Computed values

Formula  Functional  Remark  Reaction energy with each species adsorbed separately [eV]
dissociation of adsorbed Mo(NH2)(OH) into adsorbed MoO(NH2) and H on Mo/N-terminated β-Mo2N(001)  optB88-vdW//rev-vdW-DF2  this method puts whole depositions too far uphill; the program warned about an electronic state  -0.69